Simulation summary

protonolysis reaction SiBr4(g) + PH3(g) → PH2SiBr3(g) + HBr(g)
functional: CCSD(T)//ωB97X-D3(BJ)
298 K reaction enthalpy: 54.3 kJ/mol

p(2×2)-O/Ir(111) (0.25 ML, fcc hollow), C atom (in C9H15Pt; bonded to H, 2 C and Pt, and to Ir of the surface) of the adsorbed product of the step Pt(MeCp)Me3 → C9H15Pt* + H* (Pt(MeCp)Me3 dissociates at a C-H bond of the ring's methyl), adsorbate coverage of 0.98 per nm²
functional: RPBE ΔSCF on r2SCAN+rVV10 geometries
remark: not checked against measurements; the product may have lower forms
core-level C 1s binding-energy shift (relative to C bonded to H, 2 C and Pt in gaseous Pt(MeCp)Me3, C-C 1.43 Å, C-Pt 2.33 Å, after adding the adsorbate-free surface's work function): -0.10 eV

gaseous AsEt2, name: diethylarsenic
functional: binary-encounter-Bethe (BEB) theory on G0W0 levels//ωB97X-D3(BJ)
remark: not checked against measurements
total electron impact ionisation cross-section at 50 eV: 16.3 Å²
total electron impact ionisation cross-section at 70 eV: 16.8 Å²
total electron impact ionisation cross-section at 100 eV: 15.9 Å²
total electron impact ionisation cross-section at 200 eV: 12.2 Å²
total electron impact ionisation cross-section at 500 eV: 6.93 Å²
total electron impact ionisation cross-section at 1000 eV: 4.15 Å²

MoOCl adsorbed on Si-terminated Mo3Si(110) precovered with 8.9 O per nm², 1.35 nm² cell
functional: r2SCAN+rVV10//rev-vdW-DF2
remark: the same calculation in rev-vdW-DF2 missed its lab check on clean surfaces; the surface itself rearranges; the layer rearranges into a higher form than its reference, and a lower one may exist; the layer has a lower arrangement that the search missed
adsorption energy (negative values indicate binding): -4.99 eV
adsorption energy relative to that on the clean surface (positive = destabilized): 0.11 eV

monoclinic HfO2 (space group P2_1/c), substitutional La impurity at the Hf site next to a substitutional W impurity at the Hf site, charge -1, spin 1, about C1 symmetry, nucleus: O with 2 Hf at 2.05 to 2.09 Å and 1 W at 2.08 Å, 2.08 Å from the atom with the most spin
functional: DD-PBE0 on HSE06 geometries
¹⁷O A_iso: 2.29 MHz
uniaxial hyperfine constant b of the oxygen-17 nucleus (A∥ = a + 2b): -2.61 MHz
eQV_zz/h at the ¹⁷O nucleus: -3.03 MHz
Voronoi atomic spin population ρ: 0.078 electrons

α-Al2O3, substitutional Hf impurity at the Al site next to a substitutional Mg impurity at the Al site, defect charge of 0
functional: r²SCAN
remark: such values missed their lab check
ΔEB(O 1s) w.r.t. perfect bulk (initial-state approx., 1 atom, 1.4 Å from defect center): -0.07 eV
ΔEB(O 1s) w.r.t. perfect bulk (initial-state approx., 1 atom, 1.5 Å from defect center): 0.15 eV
ΔEB(O 1s) w.r.t. perfect bulk (initial-state approx., 1 atom, 2.3 Å from defect center): -0.37 eV
ΔEB(O 1s) w.r.t. perfect bulk (initial-state approx., 1 atom, 2.4 Å from defect center): 0.31 eV
ΔEB(O 1s) w.r.t. perfect bulk (initial-state approx., 1 atom, 2.5 Å from defect center): -0.61 eV
ΔEB(O 1s) w.r.t. perfect bulk (initial-state approx., 1 atom, 2.6 Å from defect center): 0.53 eV

I* on Al-terminated Ni2Al3(10-11) (* = surface-bound atom)
functional: detailed balance with unit sticking on RPBE//rev-vdW-DF2
remark: the same calculation in rev-vdW-DF2 missed its lab check on binding energies
desorption rate constant at 200 °C, log10(k/s⁻¹): -17.1
desorption rate constant at 300 °C, log10(k/s⁻¹): -11.7
desorption rate constant at 400 °C, log10(k/s⁻¹): -7.9

bare Co(0001), C atom (bonded to H and 2 C, and to 2 Co of the surface) of intact adsorbed CoCp2, coverage 1.19 per nm²
functional: RPBE ΔSCF on r2SCAN+rVV10 geometries
remark: not checked against measurements; partly dissociated, with a bond stretched by over 18%; at best metastable, as a reacted form is lower
shift in C 1s core ionisation energy (binding energy plus adsorbate-free surface work function) relative to carbon attached to 4 H in CH4 gas: -1.51 eV

gaseous InMe2(SiMe3), name: dimethyl(trimethylsilyl)indium
functional: G0W0@ωB97X-D3(BJ)//ωB97X-D3(BJ)
remark: not checked against measurements
IE of occupied level 14, numbered from the top with degenerate levels merged: 23.2 eV
IE of occupied level 15, numbered from the top with degenerate levels merged: 23.6 eV
IE of occupied level 16, numbered from the top with degenerate levels merged: 23.7 eV

HfCp(NMe2)3 adsorbed on bare β-Mo2N(001), coverage 0.69 per nm², intact
functional: vdW-DF2
remark: partly dissociated, with a bond stretched by over 18%; the surface is metastable, as it has a lower form
minimum Hf-N distance between adsorbate Hf and surface N: 2.39 Å

TiCpCl3 adsorbed on Al-terminated γ-TiAl(110) precovered with 17.5 Al per nm², surface cell area 1.37 nm²
functional: optB88-vdW//rev-vdW-DF2
remark: the same calculation in rev-vdW-DF2 missed its lab check on clean surfaces; an adsorbed state may be short-lived; it binds differently on the clean surface
adsorption energy relative to that on the clean surface (positive = destabilized): -0.25 eV

otherwise H-covered Si(001)-2×1, reaction GeH3SiH3(g) → GeH3* + SiH3* (dissociative adsorption) at neighbouring atoms of two dimers in one row (bare Si and bare Si), 2.36 nm² cell
functional: HSE06-D3(BJ)//r2SCAN+rVV10
remark: not checked against measurements
ΔE_ads before reaction (negative if bound): -0.63 eV
reaction energy for the lowest-energy site found, from separated reactants to product: -2.99 eV

distorted cubic TaN(100) without adsorbates, C atom (bonded to 2 H, O and C; one of 4 alike) of intact adsorbed Si(OEt)4, adsorbate coverage of 0.65 per nm²
functional: r2SCAN on r2SCAN+rVV10 geometries
remark: the thin slab distorts; the surface is metastable, as it has a lower form; the hole is probably overscreened in this small cell
final-state Bader charge of C, including the core-hole charge: -0.59 e
Bader electron gain ΔN of the adsorbate in response to core ionization (overestimates the transferred charge): 0.47

amorphous oxide of Ga and Zn in the atomic ratio 1:2, Zn atom (bonded to 4 O; 3.33 Å from the defect) at interstitial H (charge +1; as a hydroxyl; nearest metals Zn at 2.3 Å, Zn at 2.4 Å, Ga at 2.6 Å, Zn at 2.7 Å and Zn at 3.1 Å)
functional: HSE06 on r2SCAN geometries
remark: such values missed their lab check; a learned potential made the glass; includes a lasting rearrangement of the glass
C_Q(⁶⁷Zn): -19.2 MHz

amorphous oxide of In and Ga in the atomic ratio 1:5, Ga atom (bonded to 5 O; 3.26 Å from the defect) at an O vacancy (charge 0; the missing O was bonded to 3 Ga; nearest metals Ga at 1.5 Å, Ga at 1.6 Å, Ga at 2.1 Å, Ga at 3.3 Å and Ga at 3.4 Å)
functional: HSE06 on r2SCAN geometries
remark: such values missed their lab check; a learned potential made the glass
C_Q(⁷¹Ga): -16.8 MHz

HfSiO4 (space group I4_1/amd), substitutional Zn impurity at the Hf site, spin-polarized, total moment 1 μB at charge state +1 and 0 μB at charge state 0
functional: HSE
remark: the same atoms are lower as another defect; such values missed their lab check
effective phonon energy ħΩ in charge state +1, along the +1/0 configuration coordinate: 26 meV
Franck–Condon relaxation energy in charge state 0 after a vertical transition from charge state +1: 1.43 eV
Huang–Rhys S of the final charge state 0 after a vertical transition at the geometry of charge state +1: 39
effective phonon energy ħΩ in charge state 0, along the +1/0 configuration coordinate: 31 meV
emission FWHM at 0 K for electron capture in charge state +1: 0.59 eV

amorphous oxide of In and Zn in the atomic ratio 1:5, O atom (bonded to 4 Zn; 3.12 Å from the defect) at interstitial H (charge +1; as a hydroxyl; nearest metals Zn at 2.3 Å, Zn at 2.4 Å, Zn at 2.6 Å, Zn at 2.7 Å and Zn at 2.8 Å)
functional: r²SCAN
remark: not checked against measurements; a learned potential made the glass; includes a lasting rearrangement of the glass; without the cell's charged background, about 0.2 eV higher per unit of positive charge; with the core hole its sign may differ
O 1s XPS binding energy shift (initial-state approximation) referenced to the mean of all O sites in the defect-free film: -0.05 eV
initial-state O 1s core-level shift (CLS) from the same atom's binding energy in the pristine structure: -0.04 eV

amorphous In-Ga-Zn oxide (In:Ga:Zn = 3:1:1), O atom (bonded to 2 In, 1 Ga and 1 Zn at 1.86 to 2.53 Å), defect-free, quenched sample 7
functional: HSE06 on r2SCAN geometries
remark: such values missed their lab check; a learned potential made the glass
¹⁷O quadrupolar coupling constant C_Q: 2.28 MHz

zinc-blende InSb (space group F-43m), Nb on In's site, with the pure elements as reservoirs
functional: rev-vdW-DF2 with HSE06 band edges
remark: an unsure finite-size correction; a lower state may be missing; not checked against measurements
E_form (EF at midgap): 2.04 eV
most stable charge state with the Fermi level at midgap: 1 e

diamond-cubic Ge (space group Fd-3m), substitutional C atom next to a substitutional In atom, at the measured lattice, charge -1, C3v symmetry, local vibrational mode: the highest of 2, 2-fold degenerate
functional: RPBE
harmonic frequency calculated in the 64-atom host supercell with one k-point: 532 cm⁻¹

beta-Ga2O3 (space group C2/m), substitutional Ti impurity at the Ga site next to an O monovacancy, mean bond lengths 2.00 Å to the 6 O neighbours of the Ga site and 1.87 Å to the 3 Ga neighbours of the O site, net magnetization 1 μB at charge +2 and 0 μB at charge +1, metastable configuration of charge +2
functional: r²SCAN
remark: one charge is never the lowest (negative U); the pair isn't bound at some charges; the host also self-traps holes; such barriers missed their lab check, and real ones can be far lower
ΔEb for hole capture, q = +1 (classical, from potential energy curves along the configuration coordinate): 0.03 eV
Marcus activation energy for hole capture by the defect in charge state +1: 0.03 eV

gaseous GaMePh, name: methyl(phenyl)gallium
functional: binary-encounter-Bethe (BEB) theory on G0W0 levels//ωB97X-D3(BJ)
remark: this method missed its lab check
σ_max (total electron-impact ionization): 21.1 Å²

perovskite KTaO3:Na (4 Na_K per 8 f.u.), disorder represented by one SQS, zero external stress, Pmm2 space group, a ≤ b ≤ c in pseudocubic notation
functional: PBEsol on r2SCAN+rVV10 geometries
remark: this method missed its lab check; functionals give different space groups
ε∞ along a: 5.35
clamped-ion permittivity along the b axis: 5.34
high-frequency dielectric constant along c: 5.35

[Cd(C2H3O2)(H2O)5]⁺(aq) + C2H3O2⁻(aq) ⇌ [Cd(C2H3O2)2(H2O)3](aq) + 2 H2O, ligand, in any protonation state: acetate
functional: ωB97M-V/SMD//B3LYP-D4 with 12 explicit outer waters
remark: this method missed its lab check; the method's mean absolute error on like measurements is 2.5 log units
common logarithm of the equilibrium binding constant at 25 °C: 3.8
standard reaction Gibbs energy at 25 °C: -21.9 kJ/mol

the reaction Ru(C6H6)(tmm)* → Ru(cyclo[CCHCHCHCHCH])(tmm)* + H* on Ru(0001) precovered with 10.1 H per nm², 1.59 nm² cell, tmm: trimethylenemethane
functional: optB88-vdW//rev-vdW-DF2
remark: the same calculation in rev-vdW-DF2 missed its lab check on clean surfaces' barriers; the barrier may be too high, as the path starts above the reactants' lowest state; the search may have missed a lower arrangement of the layer; any barrier to entering the layer is left out
transition-state energy relative to the gas-phase reactant: -0.68 eV

CH2NH* → CH2N* + H* on Al/Cu-terminated η2-CuAl(001) (axes b < c < a)
functional: optB88-vdW//rev-vdW-DF2
remark: the same calculation in rev-vdW-DF2 missed its lab check
activation energy from the adsorbed reactant: 1.88 eV
transition-state energy relative to the gas-phase reactant: -0.41 eV

a bilayer of GaSe-type Ga2SeTe (Se-Ga-Ga-Te from the bottom) on SnSe2 sliding from AbC AccA to AbC BaaB stacking, sites lettered from the bottom, anions in capitals, strained to a common lattice
functional: r2SCAN+rVV10
remark: not checked against measurements
interlayer binding energy (in AbC AccA stacking): 15.21 meV/Å²
ΔE_slide out of AbC AccA stacking: 17.63 meV per unit cell
energy barrier per interface area for sliding out of AbC AccA stacking: 1.363 meV Å⁻²
sliding barrier per unit cell out of AbC BaaB stacking: 15.65 meV per unit cell

amorphous mixed oxide of indium, gallium and zinc in the atomic proportions 4:2:3, In atom (bonded to 5 O; 2.58 Å from the defect) at an O vacancy holding one H (charge -1; as H on metal; the missing O was bonded to 2 In and 1 Ga; nearest metals In at 1.8 Å, In at 1.8 Å, Ga at 2.1 Å, In at 3.1 Å and Ga at 3.2 Å)
functional: HSE06 on r2SCAN geometries
remark: such values missed their lab check, which had only other elements; a learned potential made the glass; it may ionize in a larger cell; metals trap two of the electrons, and in HSE06 such forms are almost never as stable as charge +1
quadrupole coupling constant C_Q of ¹¹⁵In: 196 MHz

bare m-ZrO2(-111) surface, surface Zr atom (bonded to 6 O, and to O of the adsorbate; 1.4 Å below the adsorbate-free surface's top heavy atom) beside adsorbed atomic O, adsorbate coverage of 0.75 per nm²
functional: r2SCAN on r2SCAN+rVV10 geometries
net Bader charge of the zirconium atom in the ground state: 2.64 e
final-state Bader charge of Zr, including the core-hole charge: 2.68 e

HfZrO4 (space group Pc), La on Zr's site next to Ta on Hf's site, polar orthorhombic phase, Hf and Zr in alternate (001) planes, charge +1, spin 1/2, about C1 symmetry, nucleus: Ta with 7 O at 1.93 to 2.24 Å, part of the defect, 5.12 Å from the atom with the most spin
functional: PBEsol on HSE06 geometries
remark: a lower, rearranged state exists
Voronoi atomic spin population ρ: 0.000 electrons

Br atom transfer from adsorbed MoOBr4 to the Si-terminated Mo5Si3(110) surface, leaving MoOBr3*
functional: rev-vdW-DF2
remark: this method missed its lab check
activation energy from the adsorbed reactant: 0.09 eV
transition-state energy relative to the gas-phase reactant: -3.77 eV

third transition state in the aqueous cleavage of the Si-O bond of Si(OH)3-OB(OH)3⁻ (a cluster model of borosilicate glass) by H3PO4 with H3O⁺, 3 further explicit waters, etchant at 1 mol/L, its parts already together, associative path; at this point: Si-O breaks
functional: ωB97M-V/SMD//B3LYP-D4
Si-O Wiberg bond order (bond to the leaving group): 0.25
IAO-derived charge of the silicon center: 1.91 e
charge of the departing O atom in the intrinsic atomic orbital basis: -0.73 e